Simulation summary

reaction SiN(C(CH3)(NCH3))(CH3)* → Me-amd* + Si* on Co/Si-terminated CoSi2(110), Me-amd: N,N'-dimethylacetamidinate; rev-vdW-DF2; N-Si separation at the saddle point for the dissociating bond 2.29 Å; imaginary frequency of the transition state (magnitude, rigid slab) 47 cm^-1; transition-state net Bader charge of the adsorbate -0.37 e; zero-point vibrational energy correction to the forward reaction barrier -0.02 eV